Computed values

crystal  case  method  remark  ¹⁷O NMR quadrupolar coupling parameter C_Q [MHz]
low-density a-InGaZnO4 (ρ = 5.24 g/cm³)  O atom (bonded to 2 In, 1 Ga and 1 Zn; 2.41 Å from the defect) at an O vacancy (charge +2; the missing O was bonded to 2 In and 2 Zn; nearest metals In at 2.0 Å, Zn at 2.2 Å, Zn at 2.3 Å, Ga at 3.4 Å and Ga at 3.8 Å)  HSE06 on r2SCAN geometries  such values missed their lab check; a learned potential made the glass; includes a lasting rearrangement of the glass  3.59